DFT results

Calculations on B trapped at a vacancy in V (space group Im-3m) (vacancies in equilibrium, under 1 bar each of B2H6 and H2, if no compound forms) with r2SCAN+rVV10 on rescaled r2SCAN geometries (remark: not checked against measurements; run without spin, though r2SCAN would give the crystal moments; beyond the dilute limit, so only a formal value) yield a log10 of the boron solubility (atoms per host atom) at 100 °C of 4.5, a log10 of the boron solubility (atoms per host atom) at 400 °C of 5.2 and a log10 of the boron solubility (atoms per host atom) at 800 °C of 5.7.

Calculations on a boron interstitial defect in Pd2Si (space group P-62m, #189) (B2H6 and H2 partial pressures of 1 bar each, compound formation neglected) with RPBE on rescaled r2SCAN geometries (remark: not checked against measurements) yield a log10 of the boron solubility (atoms per host atom) at 100 °C of -7.4.